AlFeSi in I4mm by r2SCAN meta-GGA → density of states at the Fermi level 0.18 per eV per atom
IrRh6Mg in Fm-3m by r2SCAN meta-GGA → interband ε2 at 3 eV 12, interband ε2 at 5 eV 4.5
CrScTe4 in Imma by r2SCAN+rVV10 → mean energy of the filled tellurium 5p states measured from the Fermi level -2.21 eV
ScPdBaS3 in Cmcm by r2SCAN meta-GGA → bulk modulus B 64 GPa